DFT results

We ran GGA-PBEsol on In3O4Br (P4/mmm) and found that its atomic volume is 15.8 Å³ per atom.

When monoclinic NbSi4Ti (C2/m) (+0.75% (001) biaxial strain) is calculated with PET-OMat-S (machine-learned potential), the atomic volume is 14.9 Å³ per atom.

When tetragonal Ag2F5Na3 (I4/mmm) is calculated with GGA-PBEsol, the atomic volume is 13.3 Å³ per atom.

When monoclinic Ge2Ni3PdSi2 (Pm) is calculated with SevenNet-l3i5 (machine-learned potential), the atomic volume is 13.7 Å³ per atom.

When orthorhombic Ir5PtW6 (Pmm2) (at 2.5 gigapascals) is calculated with PET-OMat-S (machine-learned potential), the atomic volume is 15.1 Å³ per atom.

When monoclinic As4Cu6K3Na3 (Cm) (-0.75% (001) biaxial strain) is calculated with GGA-PBEsol, the atomic volume is 21.5 Å³ per atom.

When tetragonal AlAuMn2 (P4/mmm) is calculated with DFT-LDA, the atomic volume is 13.9 Å³ per atom.

When monoclinic CdO6PbS2 (Pm) (+1% strain applied along the [001] axis) is calculated with DFT-LDA, the atomic volume is 12.7 Å³ per atom.

When Pb3Si5 (Amm2) is calculated with PET-OMAD-S (machine-learned potential), the atomic volume is 26.5 Å³ per atom.

When monoclinic Fe2O7Ti2 (C2/m) is calculated with PBE+U, the atomic volume is 12.6 Å³ per atom.

We ran SevenNet-0 (machine-learned potential) on tetragonal FeMnNi6 (P4/mmm) (-0.75% (001) biaxial strain) and found that its atomic volume is 11.1 Å³ per atom.

When monoclinic As5Nb6P (C2) (+2% (001) biaxial strain) is calculated with GGA-PBEsol, the atomic volume is 17.4 Å³ per atom.

When tetragonal niobium phosphide (I41md) (+0.8% strain applied along the [110] axis) is calculated with PET-OMAD-S (machine-learned potential), the atomic volume is 15.6 Å³ per atom.

When hexagonal AgGeHf (P-62m) (at 2 gigapascals) is calculated with MACE-MPA-0 (machine-learned potential), the atomic volume is 17.8 Å³ per atom.

When trigonal Al5InN6 (P-3m1) is calculated with PBE+D4, the atomic volume is 8.9 Å³ per atom.

When rhombohedral N8Si3Zr3 (R3) is calculated with GGA-PBE, the atomic volume is 12.0 Å³ per atom.